First-principles data

According to PBEsol, ordered PbBe2S1.5Se1.5 (space group P3m1, #156) has a DOS within ~0.4 eV of EF of 0.232 states/eV per atom. At the GAM level, Al2NP (space group P3m1) (+1.6% biaxial strain in the (11-20) plane) shows a strain energy per atom of 5.561 meV atom⁻¹ and a mean in-plane normal stress in the tension-positive convention of 3.688 GPa. According to GAM, Al2ZnNi3 (space group P4/mmm, #123) has an elastic stiffness c33 of 179.8 GPa, an elastic stiffness c44 of 132.6 GPa and a Poisson's ratio (Voigt–Reuss–Hill average) of 0.268. According to r2SCAN, hexagonal GaInO3 (+1.6% biaxial strain in the (11-20) plane, other dimensions held) has a strain energy per atom of 7.179 meV atom⁻¹ and a mean in-plane normal stress in the tension-positive convention of 6.455 GPa. At the HSE06 level, ordered Ga0.5Al0.5BP2 (space group Pm, #6) shows an average nearest-neighbor distance for phosphorus atoms of 2.042 angstrom. According to PBEsol, K2TeBr4I2 (space group I4/m, #87) (-3% biaxial strain in the (001) plane) has a frequency of the lowest Γ-point optical mode (negative values denote imaginary frequencies) of 19.00 cm^-1, an average electronic part of the relative permittivity of 4.963, a mean long-wavelength refractive index of 2.228 and a birefringence Δn (ne − no) of 0.181. According to rSCAN, Al2CaTe4 (space group I422, #97) has a calculated minimum direct energy gap of 1.800 eV. According to LDA, AuAgBeGeS4 (space group I-4, #82) (remark: doubtful: the gap is so narrow that the bands may be inverted) has a hole conductivity effective mass (directional harmonic mean) of 0.172 m_0. At the LDA level, RhFeSi2 (space group P4/mmm, #123) shows a DOS within ~0.2 eV of EF of 0.708 states/eV per atom, a ⟨vF⟩ of 3.027 10⁵ m/s, a spin polarisation in the vicinity of the Fermi level of 58.19 % and a largest atomic spin magnetic moment of 0.721 μB. At the DSH level, ordered Ba0.25Ca0.75O (space group Cmmm, #65) shows a calculated VBM–CBM gap of 5.83 eV. According to r2SCAN, GaAuTiSc (space group P4mm, #99) (on the lattice of ScTiIrGa) has an avg. NN distance rNN of 2.768 angstrom and a mean distance between the gold site and the 12 closest atoms of 2.887 angstrom. At the LDA level, ordered Ga0.5Al0.25In0.25P (space group Amm2, #38) (remark: doubtful: it includes the strain energy of another functional's geometry) shows a ΔHf of -0.38 eV per atom. At the AM05 level, ZrCa6S8 (space group Fm-3m, #225) shows a mean atomic volume of 23.6 A^3/atom. According to DSH, Rb2HOBr (space group P21/m) (+1% uniaxial strain along [001], other dimensions held) has a calculated VBM–CBM gap of 7.54 eV. At the PBEsol level, ZnMnSi (space group P4/nmm, #129) (remark: not the ground state) shows a transverse wave speed cT in a polycrystalline solid of 2.920 km/s and a ΘD (elastic) of 411.8 K. At the PBEsol level, BiInNa2I6 (space group R3, #146) shows a ΔHf of -0.93 eV per atom. According to AM05, ordered In0.8Al0.2Sb (space group I-4m2, #119) (+0.75% shear strain between [110] and [001]) has a strain energy per atom of 0.162 meV atom⁻¹ and a shear stress component of 0.207 GPa. According to r2SCAN+D3(BJ)-ATM, VLi5O5 (space group C2/m, #12) (remark: doubtful) has an electron effective mass of 1.27 m_0. According to r2SCAN, MgHgSe2 (space group P-4m2) (+3.6% biaxial strain in the (001) plane) has a strain energy per atom of 8.772 meV atom⁻¹ and a mean in-plane normal stress in the tension-positive convention of 1.376 GPa. According to HSE06, NiVTa2 (space group P4/mmm, #123) has a bulk modulus K of 215 GPa. According to HSE06+D3(BJ), Hf2NbSe2Te4 (space group P3m1) (+1% uniaxial strain along [11-20]) has a calculated VBM–CBM gap of 0.00 eV. According to LDA, α-oxygen (O) (at 1.5 GPa) has a largest atomic spin magnetic moment of 1.000 μB. According to LDA, LiH4WNS4 (space group I-4, #82) has a calculated VBM–CBM gap of 1.64 eV. According to HISS, AlB5P5As (space group Pm, #6) has a calculated VBM–CBM gap of 0.81 eV.